DFT results

crystal, space group, case, functional, longest H–neighbour distance in the first coordination sphere [Å], (V − V0)/V0 [%]
CH₄, "C2/c, #15", under 2 GPa pressure, HSE06+D3, 1.087, -21.02